| compound | case | theory | remark | electron energy at the peak of the ionisation cross section [eV] |
|---|---|---|---|---|
| gaseous PbF4 | name: lead tetrafluoride | binary-encounter-Bethe (BEB) theory on G0W0 levels//ωB97X-D3(BJ) | not checked against measurements; too low, as an outer core shell is left out | 110 |
| gaseous SMe | name: methanethiyl radical | binary-encounter-Bethe (BEB) theory on G0W0 levels//ωB97X-D3(BJ) | not checked against measurements | 65 |
| gaseous GaCl3(NH3) | name: amminetrichlorogallium | binary-encounter-Bethe (BEB) theory on G0W0 levels//ωB97X-D3(BJ) | not checked against measurements | 72 |
| gaseous AsCl2(SH) | name: dichloro(sulfanyl)arsine | binary-encounter-Bethe (BEB) theory on G0W0 levels//ωB97X-D3(BJ) | not checked against measurements | 64 |
| gaseous HCl | name: hydrogen chloride | binary-encounter-Bethe (BEB) theory on G0W0 levels//ωB97X-D3(BJ) | not checked against measurements | 70 |
| gaseous SiH(OH)3 | name: trihydroxysilane | binary-encounter-Bethe (BEB) theory on G0W0 levels//ωB97X-D3(BJ) | not checked against measurements | 88 |
| gaseous TeH(OMe) | name: hydrido(methoxo)tellurium | binary-encounter-Bethe (BEB) theory on G0W0 levels//ωB97X-D3(BJ) | not checked against measurements | 66 |
| gaseous Sb(CF3)2 | name: bis(trifluoromethyl)antimony | binary-encounter-Bethe (BEB) theory on G0W0 levels//ωB97X-D3(BJ) | not checked against measurements | 102 |
| gaseous Ga(NMe2)2 | name: bis(dimethylamido)gallium | binary-encounter-Bethe (BEB) theory on G0W0 levels//ωB97X-D3(BJ) | not checked against measurements | 73 |
| gaseous AlCl2(OH) | name: dichloro(hydroxo)aluminium | binary-encounter-Bethe (BEB) theory on G0W0 levels//ωB97X-D3(BJ) | not checked against measurements | 73 |
| gaseous B(CF3) | name: (trifluoromethyl)boron | binary-encounter-Bethe (BEB) theory on G0W0 levels//ωB97X-D3(BJ) | not checked against measurements | 103 |
| gaseous TeMe(CF3) | name: methyl(trifluoromethyl)tellurium | binary-encounter-Bethe (BEB) theory on G0W0 levels//ωB97X-D3(BJ) | not checked against measurements | 82 |